Calculations on the (010) facet of K$_3$GeO$_3$(NH$_2$) (P-1, triclinic) (terminated by K over H, from the bulk band edges) with HSE06 yield a conduction band minimum below the vacuum level of -0.33 eV. Calculations on the (10-10) facet of GaGeO$_3$ (P-31m, trigonal) (terminated by GaO$_2$ over Ge$_2$O$_2$, from the bulk band edges) with HSE06 yield a conduction band minimum below the vacuum level of 3.58 eV. Calculations on the (001) facet of NaNdO$_2$ (I4$_1$/amd, tetragonal) (terminated by O over NaNd, from the bulk band edges) with r²SCAN (remark: 4f levels left out) yield a conduction band minimum below the vacuum level of 0.31 eV. With HSE06, we obtain for the (10-10) surface of La6NiGe2S14 (P3) (ending in S over S and La, from the bulk band edges) a conduction band minimum below the vacuum level of 3.57 eV.